Relaxed structures from a DFT study of an In vacancy near the interface of Al2O3 on As-terminated In0.5Ga0.5As(001)

They can include metastable forms and reference structures, such as a clean host or a free molecule. Learned potentials proposed many of the starting structures, and made any amorphous part.

A periodic cell (Al58As56Ga24H4In23O81, charge +3), relaxed in HSE06:
246
Lattice="11.849 0 0 0 11.7451 0 -0.5169 -0.4714 31.2563" pbc="T T T"
As 8.07 2.091 0.227
As 4.208 4.736 0.186
As 0.723 6.327 0.207
As 0.956 0.757 0.289
As 10.614 4.773 0.347
As 8.117 7.797 0.274
H 5.264 5.814 0.375
As 9.577 9.786 0.572
As 3.362 9.523 0.822
Ga 2.959 0.099 1.359
In 11.561 8.334 1.446
In 11.803 2.781 1.596
In 5.84 3.044 1.61
In 5.764 8.781 1.587
Ga 8.562 0.086 1.774
Ga 2.608 5.678 1.808
Ga 9.09 5.978 1.877
As 4.244 1.432 3.01
As 7.493 4.435 3.11
As 4.221 7.128 3.112
As 7.287 10.23 3.169
As 10.178 1.372 3.252
As 1.426 4.151 3.266
As 10.28 7.388 3.499
As 11.674 11.542 4.496
In 5.724 -0.04 4.628
Ga 2.832 2.744 4.642
Ga 8.733 2.872 4.665
In 5.798 5.7 4.69
Ga 8.742 8.869 4.71
In -0.08 5.661 4.766
Ga 3.161 8.336 4.934
As 1.263 1.242 5.993
As 7.313 1.43 6.091
As 4.168 4.22 6.138
As 7.345 7.323 6.094
As 4.147 10.211 6.097
As 10.172 10.391 6.097
As 10.046 4.32 6.164
As 1.452 7.196 6.201
Ga 8.703 0.026 7.597
In 11.641 2.805 7.592
Ga 2.827 5.702 7.646
Ga 8.675 5.834 7.606
In 5.763 8.741 7.65
In 11.694 8.767 7.61
Ga 2.688 11.586 7.594
In 5.753 2.826 7.68
As 4.104 1.319 9.032
As 1.407 4.265 9.039
As 4.169 7.213 9.048
As 10.064 7.287 9.037
As 7.382 10.242 9.033
As 10.075 1.385 9.092
As 7.331 4.356 9.079
As 1.412 10.167 9.122
Ga 2.78 2.82 10.535
Ga 8.714 2.88 10.535
In 11.631 5.751 10.517
In 5.754 -0.096 10.566
In 11.655 -0.091 10.591
In 5.715 5.776 10.604
Ga 2.797 8.641 10.557
Ga 8.707 8.759 10.562
As 1.387 1.423 11.997
As 7.348 1.444 11.99
As 4.132 4.261 12.038
As 10.087 4.266 12.025
As 1.368 7.196 11.98
As 7.316 7.277 11.997
As 4.208 10.086 11.969
As 10.079 10.195 12.048
Ga 2.808 -0.125 13.299
Ga 8.661 5.751 13.409
Ga 8.745 0.019 13.483
Ga 2.675 5.695 13.48
In -0.181 8.676 13.517
In -0.174 2.839 13.607
In 5.794 2.868 13.567
In 5.76 8.677 13.609
As 4.139 1.28 14.79
As 1.438 10.279 14.797
As 4.016 7.145 14.914
As 9.978 7.168 14.873
As 7.4 10.31 14.892
As 7.314 4.453 15.047
As 10.121 1.378 15.126
As 1.378 4.292 15.133
Ga 8.779 8.812 16.309
Ga 2.85 8.886 16.266
In 5.613 -0.167 16.383
Ga 2.769 2.563 16.407
Ga 8.699 2.966 16.475
In 11.52 5.817 16.504
In -0.081 -0.195 16.59
In 5.506 5.747 16.578
As 0.747 8.015 17.478
As 6.577 7.993 17.506
H 8.428 0.348 17.715
As 4.554 3.54 17.749
As 2.13 0.601 17.768
As 7.319 1.385 17.755
As 4.675 9.616 17.849
As 10.649 9.51 17.893
As 9.994 4.512 18.248
H 1.081 7.741 18.93
Al 3.001 3.96 19.456
O 9.576 -0.243 19.736
O 1.398 4.66 19.783
O 6.86 5.905 19.839
Al -0.169 3.738 19.889
Al 6.896 7.841 19.915
O -0.012 1.949 19.97
Al 8.618 5.713 19.972
Al 1.563 1.041 20.079
Al 7.455 1.739 20.189
O 6.914 9.61 20.199
O 4.49 0.337 20.32
O 8.762 7.485 20.391
Al 10.386 1.042 20.49
O 9.124 2.331 20.521
Al 8.306 10.666 20.511
O 3.81 5.156 20.588
Al 5.603 10.813 20.631
O 2.745 2.497 20.674
O 6.082 2.785 20.712
Al 4.494 1.945 20.773
O 7.101 0.164 20.941
Al 5.46 5.746 20.893
Al 2.116 5.826 21.083
O 5.431 7.509 21.111
O 1.128 -0.143 21.271
O 2.607 7.501 21.457
O 11.151 3.841 21.623
O 8.735 4.945 21.594
O 0.375 6.359 21.663
Al 9.817 8.242 21.659
O -0.327 8.866 21.855
O 9.117 9.872 21.871
Al 9.33 3.312 22.015
Al 4.117 8.306 22.035
O 4.708 10.026 22.028
O 10.49 0.728 22.273
O 6.234 5.115 22.421
Al 1.046 7.828 22.438
Al 0.64 10.377 22.352
O 4.416 2.621 22.516
Al 6.172 3.312 22.464
O 1.993 4.745 22.538
O 7.786 2.541 22.647
Al 2.71 3.168 22.709
Al 0.196 4.953 22.683
Al 7.915 5.869 22.91
O 9.228 7.157 22.977
O 1.905 9.378 23.059
Al 9.738 10.866 23.187
Al 11.418 1.837 23.314
O 1.247 2.398 23.297
Al 4.775 10.961 23.583
O 10.097 2.977 23.679
O 5.891 0.72 23.763
O 4.071 7.715 23.753
O 11.401 10.712 23.808
O 8.465 0 24.005
Al 7.473 1.46 24.004
O 3.533 0.487 24.143
O 1.163 7.315 24.172
O 6.109 3.142 24.328
O 7.062 6.994 24.298
Al 4.637 1.919 24.43
O 8.31 4.838 24.377
O 11.441 5.151 24.379
O 6.103 9.971 24.372
O 9.031 9.408 24.529
O 3.217 3.256 24.619
Al 8.79 7.69 24.618
Al 2.547 8.559 24.582
Al 5.359 7.176 24.816
Al 9.94 4.269 24.89
O 3.745 9.946 24.885
Al 7.694 10.42 24.92
O -0.018 1.376 24.992
Al 6.647 4.662 25.071
Al 1.548 2.348 25.194
O 5.055 5.471 25.275
Al -0.12 -0.308 25.372
Al 0.736 6.118 25.421
Al 3.013 -0.326 25.692
O 7.92 1.654 25.792
Al 3.543 4.592 25.788
O 9.623 6.982 25.939
O 2.412 5.88 25.992
Al 5.306 9.832 25.989
O 1.342 10.711 25.972
O 2.462 1.264 26.31
O 4.966 1.901 26.261
O 1.017 3.614 26.261
O 9.848 3.446 26.444
O 5.307 8.085 26.366
O 2.193 8.398 26.355
O 10.358 0.044 26.488
Al 9.548 1.661 26.569
O 7.108 10.238 26.574
Al 6.575 2.34 26.711
O 6.806 4.11 26.728
O 4.393 11.044 26.935
O 0.248 6.646 27.145
Al 10.34 7.692 27.342
O 11.155 9.266 27.315
O 3.571 3.807 27.424
Al 1.138 9.521 27.373
Al 3.553 1.992 27.509
Al 2.211 6.972 27.501
Al 1.126 3.574 27.986
Al 10.676 10.864 27.988
Al 5.203 7.619 28.094
O 8.54 8.419 28.233
Al 7.751 9.991 28.193
Al 9.692 3.691 28.281
Al 6.757 4.848 28.317
O 3.862 6.501 28.275
O 9.404 1.904 28.356
O 6.926 2 28.39
O 0.503 11.11 28.441
O 6.61 6.597 28.464
O 11.36 4.108 28.611
O 1.896 2.092 28.663
O 1.764 5.193 28.674
O 1.815 8.431 28.715
O 9.086 11.084 28.709
Al 4.782 11.177 28.675
O 8.451 4.886 28.762
O 4.49 1.304 28.913
Al 3.629 4.839 28.924
Al -0.033 5.823 28.901
O 10.262 6.752 28.869
O 4.698 9.113 28.924
O 6.596 11.115 29.007
Al 8.034 0.784 29.15
Al 8.422 6.827 29.097
O 5.452 4.081 29.214
O 3.021 11.034 29.299
Al 1.596 0.444 29.365
Al 5.709 2.343 29.64
Al 3.045 9.276 29.678
H 9.386 9.527 30.379

A periodic cell (Al58As56Ga24H4In23O81, charge +2, net moment 1 μB), relaxed in HSE06:
246
Lattice="11.849 0 0 0 11.7451 0 -0.5169 -0.4714 31.2563" pbc="T T T"
As 4.18 4.714 0.19
As 0.959 0.783 0.293
As 8.054 2.06 0.255
As 0.627 6.438 0.322
As 8.13 7.791 0.272
As 10.605 4.8 0.36
H 5.229 5.803 0.379
As 9.664 9.699 0.629
As 3.399 9.557 0.826
Ga 2.971 0.134 1.35
In 11.77 2.797 1.606
In 5.848 3.05 1.625
In 0.173 8.751 1.642
In 5.807 8.757 1.558
Ga 8.583 11.716 1.723
Ga 2.543 5.674 1.772
Ga 9.112 6.047 1.861
As 4.238 1.444 3.023
As 7.499 4.463 3.102
As 4.192 7.124 3.072
As 10.143 1.344 3.228
As 7.283 10.199 3.19
As 1.397 4.16 3.28
As 10.362 7.487 3.387
As 11.661 11.544 4.485
In 5.718 -0.06 4.615
Ga 2.811 2.755 4.639
Ga 8.714 2.868 4.635
In 5.772 5.705 4.66
In 11.701 5.713 4.713
Ga 8.772 8.814 4.676
Ga 3.134 8.322 4.897
As 1.255 1.24 5.991
As 7.304 1.421 6.081
As 4.16 4.223 6.133
As 10.034 4.319 6.14
As 7.338 7.308 6.08
As 4.127 10.196 6.079
As 10.161 10.377 6.083
As 1.436 7.177 6.186
Ga 8.703 0.017 7.575
In 11.631 2.814 7.565
Ga 2.815 5.7 7.631
Ga 8.661 5.82 7.585
In 5.758 8.734 7.619
In 11.691 8.762 7.583
Ga 2.678 11.577 7.576
In 5.747 2.82 7.66
As 4.097 1.314 9.02
As 1.398 4.261 9.032
As 4.163 7.212 9.036
As 10.056 7.28 9.018
As 7.373 10.235 9.019
As 10.07 1.385 9.075
As 7.324 4.345 9.073
As 1.404 10.158 9.113
In 5.748 -0.102 10.545
Ga 2.772 2.813 10.519
Ga 8.709 2.872 10.521
In 11.622 5.749 10.498
Ga 2.792 8.636 10.542
Ga 8.701 8.751 10.539
In 11.648 -0.093 10.569
In 5.707 5.771 10.586
As 1.381 1.415 11.989
As 7.343 1.434 11.982
As 4.125 4.256 12.028
As 10.082 4.26 12.016
As 1.363 7.19 11.971
As 7.312 7.269 11.986
As 4.203 10.083 11.959
As 10.074 10.19 12.033
Ga 2.804 -0.131 13.29
Ga 8.657 5.745 13.397
Ga 8.742 0.01 13.47
Ga 2.671 5.689 13.469
In -0.186 8.672 13.501
In -0.178 2.833 13.594
In 5.788 2.861 13.553
In 5.757 8.672 13.591
As 4.136 1.272 14.785
As 1.434 10.271 14.791
As 4.015 7.139 14.906
As 9.975 7.163 14.865
As 7.398 10.301 14.885
As 7.31 4.444 15.039
As 10.118 1.371 15.119
As 1.375 4.282 15.127
Ga 8.778 8.806 16.302
Ga 2.85 8.879 16.259
In 5.613 -0.175 16.375
Ga 2.769 2.556 16.405
Ga 8.695 2.957 16.468
In 11.517 5.81 16.494
In -0.084 -0.203 16.583
In 5.507 5.743 16.568
As 0.743 8.01 17.472
As 6.576 7.988 17.505
H 8.427 0.343 17.718
As 4.555 3.536 17.745
As 2.125 0.595 17.77
As 7.317 1.378 17.757
As 4.673 9.611 17.847
As 10.644 9.504 17.89
As 9.994 4.508 18.246
H 1.075 7.735 18.924
Al 3.006 3.952 19.456
O 9.579 -0.245 19.744
O 1.403 4.655 19.779
O 6.867 5.903 19.836
Al -0.166 3.732 19.881
Al 6.903 7.839 19.914
O -0.009 1.943 19.975
Al 8.624 5.712 19.978
Al 1.564 1.032 20.085
Al 7.456 1.736 20.193
O 6.921 9.608 20.204
O 4.497 0.332 20.325
O 8.769 7.484 20.397
Al 10.388 1.04 20.502
O 9.125 2.328 20.524
Al 8.313 10.664 20.522
O 3.815 5.155 20.582
Al 5.61 10.81 20.641
O 2.748 2.49 20.672
O 6.083 2.781 20.713
Al 4.496 1.94 20.779
O 7.106 0.161 20.949
Al 5.467 5.744 20.891
Al 2.123 5.826 21.077
O 5.44 7.507 21.108
O 1.136 -0.151 21.282
O 2.62 7.5 21.462
O 11.146 3.845 21.609
O 8.736 4.948 21.602
O 0.384 6.363 21.648
Al 9.826 8.24 21.667
O -0.32 8.863 21.874
O 9.125 9.87 21.881
Al 9.33 3.312 22.017
Al 4.132 8.3 22.044
O 4.716 10.022 22.035
O 10.495 0.726 22.281
O 6.237 5.114 22.417
Al 1.06 7.821 22.448
Al 0.643 10.374 22.373
O 4.417 2.622 22.516
Al 6.174 3.313 22.467
O 1.991 4.74 22.527
O 7.787 2.539 22.65
Al 2.714 3.168 22.719
Al 0.193 4.955 22.663
Al 7.916 5.876 22.922
O 9.242 7.158 22.984
O 1.904 9.369 23.08
Al 9.735 10.852 23.214
Al 11.416 1.831 23.33
O 1.246 2.399 23.304
Al 4.78 10.956 23.596
O 10.097 2.977 23.675
O 5.892 0.719 23.771
O 4.091 7.711 23.76
O 11.405 10.723 23.826
O 8.464 0.005 24.015
Al 7.471 1.465 24.016
O 3.535 0.488 24.142
O 1.205 7.27 24.164
O 6.112 3.137 24.327
O 7.076 7.015 24.284
Al 4.638 1.918 24.439
O 8.312 4.836 24.384
O -0.402 5.137 24.355
O 6.11 9.972 24.384
O 9.033 9.42 24.537
O 3.226 3.269 24.62
Al 8.795 7.7 24.624
Al 2.562 8.542 24.597
Al 5.381 7.178 24.828
Al 9.947 4.267 24.893
O 3.749 9.947 24.887
Al 7.694 10.433 24.948
O -0.021 1.392 25.014
Al 6.666 4.636 25.094
Al 1.545 2.373 25.197
O 5.093 5.468 25.282
Al -0.12 -0.295 25.395
Al 0.803 6.031 25.397
Al 3.013 -0.318 25.694
O 7.912 1.653 25.807
Al 3.587 4.589 25.804
O 9.615 6.965 25.934
O 2.478 5.891 25.988
Al 5.307 9.839 26.005
O 1.346 10.727 25.985
O 1.022 3.68 26.233
O 2.459 1.285 26.297
O 4.956 1.919 26.269
O 9.861 3.438 26.444
O 5.316 8.089 26.372
O 2.205 8.41 26.364
O 10.344 0.033 26.492
Al 9.539 1.654 26.592
O 7.091 10.271 26.594
Al 6.568 2.325 26.743
O 6.814 4.09 26.746
O 4.385 11.062 26.931
O 0.287 6.626 27.064
Al 10.546 7.564 27.254
O 11.158 9.232 27.288
O 3.55 3.814 27.443
Al 1.14 9.531 27.381
Al 3.532 2 27.524
Al 2.202 6.968 27.507
Al 1.128 3.613 27.972
Al 10.633 10.812 27.984
Al 5.212 7.618 28.106
Al 7.689 10.018 28.242
Al 9.699 3.699 28.289
Al 6.765 4.834 28.34
O 3.857 6.509 28.29
O 8.392 8.458 28.343
O 9.393 1.919 28.368
O 6.912 2.002 28.417
O 0.459 11.094 28.439
O 6.593 6.569 28.465
O 1.86 2.097 28.632
O 11.367 4.108 28.623
O 1.751 5.223 28.689
O 1.793 8.424 28.718
O 9.055 11.102 28.709
Al 4.752 11.189 28.681
O 8.466 4.897 28.755
O 10.29 6.764 28.827
O 4.462 1.314 28.923
O 4.679 9.123 28.911
Al 3.636 4.85 28.951
O 6.55 11.151 29.031
Al -0.039 5.785 29.099
Al 8.425 6.857 29.085
Al 8.026 0.8 29.183
O 5.447 4.073 29.222
O 2.978 11.031 29.262
Al 1.553 0.447 29.353
Al 5.691 2.336 29.673
Al 3.028 9.276 29.674
H 9.361 9.546 30.433

A periodic cell (Al58As56Ga24H4In23O81, net moment 1 μB), relaxed in HSE06:
246
Lattice="11.849 0 0 0 11.7451 0 -0.5169 -0.4714 31.2563" pbc="T T T"
As 7.984 2.068 0.237
As 4.133 4.634 0.166
As 0.902 0.828 0.25
H 5.186 5.718 0.348
As 8.143 7.74 0.296
As 10.607 4.742 0.442
As 0.632 6.388 0.469
As 9.604 9.708 0.639
As 3.731 9.853 0.839
Ga 2.758 0.288 1.637
In 5.823 3.004 1.688
In 5.885 8.568 1.733
Ga 8.563 0.029 1.812
In 11.695 2.704 1.764
In 11.712 8.563 1.784
Ga 2.593 5.578 1.862
Ga 9.074 5.962 1.91
As 1.999 9.84 2.632
As 7.517 4.39 3.126
As 4.267 6.986 3.126
As 4.229 1.512 3.151
As 7.29 10.178 3.223
As 10.168 1.129 3.343
As 1.425 4.086 3.357
As 10.217 7.359 3.528
Ga 8.789 2.763 4.604
Ga 3.01 8.562 4.571
In 5.877 5.669 4.721
In 5.716 11.67 4.668
In 11.756 5.675 4.789
Ga 8.769 8.887 4.81
Ga 2.815 2.744 4.869
As 1.315 1.073 5.859
As 10.249 10.516 5.889
As 7.326 1.418 6.1
As 1.508 7.279 6.084
As 7.38 7.29 6.13
As 4.153 10.16 6.099
As 10.093 4.226 6.161
As 4.218 4.295 6.186
In -0.024 2.677 7.45
In 11.719 8.88 7.435
Ga 2.738 -0.042 7.517
Ga 8.787 -0.049 7.495
Ga 2.833 5.802 7.588
Ga 8.754 5.795 7.576
In 5.776 8.743 7.606
In 5.792 2.84 7.67
As 10.129 1.391 9.008
As 1.437 4.287 8.972
As 10.143 7.331 8.956
As 1.463 10.2 9.047
As 7.415 10.237 9.005
As 4.175 1.333 9.06
As 7.386 4.357 9.079
As 4.187 7.246 9.054
In -0.168 5.771 10.432
In -0.157 -0.082 10.498
In 5.82 -0.087 10.534
Ga 2.816 2.86 10.476
Ga 8.789 2.865 10.474
Ga 2.803 8.687 10.506
Ga 8.758 8.76 10.484
In 5.747 5.786 10.556
As 1.417 1.439 11.95
As 4.235 10.115 11.946
As 7.413 1.452 11.976
As 4.163 4.285 12.024
As 10.132 4.292 11.982
As 1.399 7.21 11.953
As 7.358 7.288 11.96
As 10.126 10.208 12.006
Ga 2.835 -0.095 13.26
Ga 8.797 0.018 13.443
Ga 2.708 5.72 13.449
Ga 8.696 5.762 13.363
In -0.135 2.856 13.548
In 5.829 2.874 13.516
In -0.15 8.69 13.469
In 5.793 8.692 13.547
As 4.169 1.297 14.775
As 1.473 10.291 14.776
As 4.054 7.169 14.9
As 10.008 7.181 14.851
As 7.44 10.312 14.866
As 7.343 4.463 15.021
As 10.163 1.396 15.101
As 1.408 4.299 15.115
Ga 2.884 8.902 16.25
In 5.652 -0.166 16.341
Ga 8.818 8.825 16.287
Ga 2.801 2.578 16.391
Ga 8.723 2.971 16.436
In 5.542 5.761 16.548
In 11.546 5.824 16.474
In -0.048 -0.183 16.556
As 0.773 8.027 17.465
As 6.608 8.007 17.509
H 8.449 0.368 17.72
As 7.338 1.403 17.738
As 2.144 0.626 17.775
As 4.572 3.561 17.757
As 10.68 9.526 17.881
As 4.714 9.64 17.851
As 10.002 4.535 18.242
H 1.104 7.747 18.917
Al 3.002 3.959 19.449
O 9.574 -0.242 19.754
O 1.4 4.662 19.777
O 6.872 5.906 19.842
Al -0.175 3.743 19.871
Al 6.906 7.841 19.914
O -0.022 1.952 19.976
Al 8.631 5.717 19.982
Al 1.555 1.044 20.082
Al 7.447 1.743 20.169
O 6.92 9.604 20.223
O 4.474 0.342 20.347
O 8.771 7.489 20.408
Al 10.379 1.047 20.506
O 9.111 2.332 20.531
Al 8.302 10.672 20.527
O 3.811 5.161 20.586
Al 5.589 10.808 20.613
O 2.735 2.504 20.684
O 6.08 2.784 20.719
Al 4.486 1.954 20.779
O 7.088 0.169 20.922
Al 5.466 5.744 20.888
Al 2.121 5.834 21.071
O 5.438 7.506 21.109
O 1.115 -0.135 21.283
O 2.621 7.511 21.45
O 11.134 3.857 21.599
O 8.731 4.957 21.612
O 0.382 6.38 21.633
Al 9.815 8.249 21.679
O -0.33 8.876 21.872
O 9.113 9.879 21.89
Al 9.32 3.319 22.022
Al 4.134 8.304 22.045
O 4.712 10.024 22.031
O 10.48 0.734 22.287
O 6.23 5.118 22.417
Al 1.064 7.843 22.424
Al 0.628 10.391 22.377
O 4.406 2.637 22.517
Al 6.166 3.317 22.472
O 1.977 4.75 22.523
Al 0.178 4.969 22.644
O 7.781 2.548 22.665
Al 2.697 3.176 22.712
Al 7.905 5.882 22.931
O 9.229 7.169 23
O 1.899 9.391 23.069
Al 9.717 10.858 23.225
Al 11.404 1.836 23.334
O 1.231 2.408 23.301
Al 4.77 10.964 23.591
O 10.093 2.99 23.677
O 5.874 0.731 23.768
O 4.085 7.717 23.759
O 11.386 10.725 23.831
O 8.446 0.012 24.024
Al 7.452 1.474 24.026
O 3.521 0.493 24.14
O 1.214 7.293 24.129
O 6.098 3.144 24.329
O 11.428 5.159 24.331
O 7.057 7.02 24.288
Al 4.617 1.927 24.442
O 8.302 4.841 24.392
O 6.099 9.988 24.391
O 9.017 9.426 24.542
O 3.205 3.276 24.618
Al 8.773 7.705 24.643
Al 2.551 8.557 24.6
Al 5.362 7.177 24.839
Al 9.942 4.274 24.902
O 3.739 9.955 24.88
O -0.031 1.386 25.008
Al 7.682 10.439 24.964
Al 6.657 4.635 25.107
Al 1.525 2.375 25.2
O 5.082 5.466 25.289
Al 0.796 6.062 25.345
Al -0.142 -0.294 25.406
Al 2.997 -0.317 25.694
O 7.879 1.655 25.814
Al 3.568 4.593 25.808
O 2.457 5.889 25.962
O 9.56 6.966 25.967
Al 5.292 9.84 26.011
O 1.329 10.721 25.972
O 0.977 3.673 26.228
O 2.44 1.283 26.289
O 4.922 1.94 26.27
O 5.292 8.09 26.38
O 2.209 8.421 26.375
O 10.315 0.039 26.494
O 9.841 3.438 26.451
Al 9.501 1.655 26.609
O 7.079 10.255 26.603
Al 6.534 2.325 26.759
O 6.803 4.088 26.756
O 0.275 6.683 26.937
O 4.365 11.058 26.934
Al 10.562 7.534 27.258
O 11.125 9.231 27.292
O 3.493 3.827 27.447
Al 1.11 9.534 27.381
Al 3.486 2.01 27.539
Al 2.123 6.947 27.505
Al 1.085 3.635 27.966
Al 10.6 10.81 27.993
Al 5.159 7.606 28.116
Al 9.665 3.693 28.307
O 3.802 6.498 28.283
Al 7.662 10.002 28.263
O 9.349 1.921 28.374
O 6.865 1.98 28.42
Al 6.736 4.84 28.352
O 8.373 8.448 28.377
O 0.432 11.106 28.418
O 6.554 6.572 28.47
O 1.831 2.114 28.61
O 11.33 4.083 28.667
O 1.665 5.264 28.691
O 1.726 8.416 28.73
O 9.018 11.103 28.71
Al 4.705 11.187 28.694
O 8.441 4.904 28.765
O 10.313 6.74 28.844
O 4.421 1.308 28.92
O 4.615 9.1 28.931
Al 3.601 4.846 28.968
O 6.501 11.12 29.034
Al 8.414 6.85 29.111
Al 7.978 0.792 29.209
O 5.411 4.068 29.203
Al -0.104 5.708 29.319
O 2.927 11.015 29.254
Al 1.514 0.467 29.366
Al 5.651 2.33 29.702
Al 2.96 9.262 29.674
H 9.459 9.429 30.45

A periodic cell (Al58As56Ga24H4In23O81, charge -1), relaxed in HSE06:
246
Lattice="11.849 0 0 0 11.7451 0 -0.5169 -0.4714 31.2563" pbc="T T T"
As 0.902 0.874 0.242
As 7.936 2.125 0.204
As 4.129 4.665 0.168
H 5.19 5.743 0.335
As 8.14 7.786 0.293
As 10.634 4.849 0.404
As 0.668 6.476 0.485
As 9.604 9.753 0.635
As 3.728 9.872 0.849
Ga 2.747 0.314 1.636
In 11.617 2.77 1.713
In 5.815 3.027 1.7
Ga 8.615 0.111 1.832
In 5.9 8.624 1.77
In 11.696 8.623 1.821
Ga 2.605 5.613 1.879
Ga 9.072 6.004 1.899
As 2.003 9.874 2.657
As 7.524 4.415 3.115
As 4.279 7.015 3.145
As 4.238 1.51 3.157
As 7.368 10.2 3.241
As 10.266 1.157 3.296
As 1.421 4.083 3.323
As 10.225 7.361 3.543
Ga 8.841 2.748 4.531
Ga 3.004 8.563 4.599
In 5.886 5.672 4.724
In 5.752 11.666 4.666
In -0.066 5.672 4.784
Ga 2.8 2.735 4.854
Ga 8.841 8.903 4.892
As 1.309 1.048 5.861
As 10.368 10.496 5.927
As 7.395 1.391 6.085
As 10.101 4.217 6.142
As 1.505 7.271 6.121
As 7.399 7.279 6.139
As 4.178 10.159 6.104
As 4.229 4.268 6.179
In -0.039 2.655 7.441
Ga 2.734 -0.074 7.518
In 11.648 8.827 7.481
Ga 8.841 11.611 7.485
In 5.819 2.79 7.635
Ga 2.843 5.774 7.582
Ga 8.758 5.763 7.578
In 5.788 8.723 7.611
As 10.13 1.359 9.013
As 1.443 4.254 8.972
As 10.141 7.256 9.012
As 1.463 10.15 9.05
As 7.423 10.212 9.022
As 4.187 1.305 9.052
As 7.388 4.315 9.076
As 4.194 7.221 9.058
In -0.142 -0.112 10.488
In 5.821 -0.12 10.534
Ga 2.827 2.829 10.466
Ga 8.793 2.83 10.474
In -0.161 5.713 10.455
In 5.755 5.755 10.546
Ga 2.809 8.663 10.507
Ga 8.754 8.721 10.492
As 1.426 1.41 11.952
As 7.412 1.422 11.983
As 10.132 4.245 12.005
As 4.167 4.26 12.025
As 1.406 7.177 11.961
As 7.355 7.253 11.974
As 4.237 10.088 11.96
As 10.132 10.184 12.005
Ga 2.837 -0.122 13.267
Ga 8.802 -0.011 13.441
Ga 8.699 5.732 13.368
In 5.83 2.85 13.513
Ga 2.713 5.693 13.452
In -0.146 8.664 13.462
In -0.128 2.816 13.555
In 5.793 8.662 13.553
As 4.17 1.276 14.783
As 1.47 10.265 14.784
As 4.053 7.141 14.914
As 10.01 7.159 14.853
As 7.445 10.285 14.87
As 7.342 4.437 15.029
As 10.166 1.364 15.113
As 1.412 4.269 15.124
In 5.657 -0.19 16.337
Ga 8.823 8.8 16.291
Ga 2.883 8.878 16.256
Ga 2.8 2.55 16.401
Ga 8.723 2.945 16.434
In 11.548 5.801 16.469
In -0.049 -0.213 16.565
In 5.548 5.738 16.556
As 0.772 8 17.476
As 6.606 7.992 17.512
H 8.447 0.349 17.733
As 7.336 1.384 17.743
As 2.14 0.602 17.786
As 4.569 3.538 17.774
As 10.681 9.498 17.894
As 4.712 9.625 17.856
As 9.994 4.529 18.244
H 1.101 7.713 18.928
Al 2.993 3.962 19.448
O 9.578 -0.242 19.758
O 1.393 4.668 19.773
O 6.869 5.907 19.845
Al -0.182 3.748 19.869
Al 6.903 7.844 19.913
O -0.025 1.958 19.977
Al 8.628 5.718 19.98
Al 1.55 1.047 20.084
Al 7.447 1.744 20.171
O 6.92 9.608 20.222
O 4.48 0.352 20.345
O 8.767 7.49 20.408
Al 10.378 1.05 20.51
O 9.111 2.334 20.534
Al 8.303 10.674 20.527
O 3.805 5.17 20.58
Al 5.59 10.814 20.611
O 2.726 2.508 20.682
O 6.086 2.791 20.717
Al 4.484 1.97 20.76
O 7.091 0.171 20.927
Al 5.461 5.75 20.887
Al 2.115 5.843 21.065
O 5.435 7.512 21.109
O 1.107 -0.128 21.289
O 2.618 7.519 21.444
O 11.129 3.866 21.597
O 8.728 4.961 21.611
O 0.377 6.388 21.628
Al 9.812 8.252 21.677
O -0.335 8.883 21.872
O 9.11 9.881 21.891
Al 9.317 3.324 22.023
Al 4.13 8.312 22.042
O 4.71 10.032 22.028
O 10.477 0.737 22.29
O 6.226 5.124 22.415
Al 1.062 7.852 22.419
Al 0.62 10.399 22.383
O 4.402 2.649 22.505
Al 6.163 3.321 22.469
O 1.973 4.759 22.515
Al 0.175 4.977 22.641
O 7.779 2.554 22.664
Al 2.693 3.184 22.709
Al 7.901 5.887 22.928
O 9.222 7.176 22.998
O 1.896 9.4 23.064
Al 9.709 10.854 23.233
Al 11.399 1.842 23.335
O 1.223 2.421 23.295
Al 4.765 10.973 23.589
O 10.091 2.998 23.677
O 5.869 0.742 23.762
O 4.08 7.726 23.755
O 11.379 10.726 23.837
O 8.439 0.016 24.022
Al 7.448 1.48 24.024
O 3.516 0.502 24.132
O 1.21 7.303 24.12
O 6.091 3.155 24.323
O 11.421 5.17 24.323
O 7.049 7.024 24.287
Al 4.61 1.938 24.437
O 8.297 4.847 24.386
O 6.094 9.999 24.389
O 9.009 9.431 24.538
O 3.199 3.287 24.608
Al 8.766 7.709 24.643
Al 2.545 8.567 24.601
Al 5.353 7.185 24.839
Al 9.938 4.283 24.904
O 3.735 9.965 24.874
O -0.029 1.389 25.002
Al 7.676 10.445 24.966
Al 6.65 4.647 25.1
Al 1.519 2.385 25.196
O 5.071 5.474 25.281
Al 0.788 6.077 25.339
Al -0.148 -0.287 25.413
Al 2.993 -0.306 25.691
O 7.873 1.668 25.805
Al 3.557 4.603 25.805
O 2.448 5.9 25.953
O 9.555 6.972 25.964
Al 5.287 9.848 26.012
O 1.327 10.728 25.965
O 0.967 3.685 26.218
O 2.436 1.294 26.28
O 4.91 1.958 26.259
O 5.283 8.099 26.376
O 2.205 8.431 26.373
O 10.306 0.054 26.493
O 9.834 3.448 26.452
Al 9.487 1.668 26.618
O 7.074 10.256 26.603
Al 6.523 2.341 26.746
O 6.796 4.104 26.747
O 0.266 6.708 26.916
O 4.362 11.07 26.927
Al 10.554 7.544 27.261
O 11.117 9.245 27.287
O 3.475 3.84 27.441
Al 1.106 9.546 27.383
Al 3.473 2.023 27.539
Al 2.104 6.954 27.508
Al 1.08 3.654 27.959
Al 10.593 10.822 27.996
Al 5.145 7.616 28.116
Al 9.658 3.706 28.318
Al 6.726 4.859 28.344
O 3.791 6.506 28.273
Al 7.66 10.005 28.265
O 9.338 1.935 28.379
O 6.852 1.977 28.394
O 8.385 8.453 28.36
O 0.428 11.121 28.406
O 6.543 6.589 28.466
O 1.824 2.127 28.596
O 11.326 4.089 28.663
O 1.648 5.284 28.684
O 1.719 8.43 28.728
O 9.007 11.117 28.705
Al 4.696 11.199 28.692
O 8.431 4.92 28.753
O 10.314 6.745 28.844
O 4.414 1.319 28.91
O 4.603 9.109 28.925
Al 3.594 4.858 28.971
O 6.491 11.118 29.03
Al 8.415 6.864 29.124
Al 7.955 0.801 29.213
O 5.398 4.08 29.18
O 2.92 11.024 29.244
Al 1.509 0.48 29.369
Al -0.124 5.703 29.362
Al 5.652 2.344 29.694
Al 2.952 9.273 29.682
H 9.519 9.426 30.454
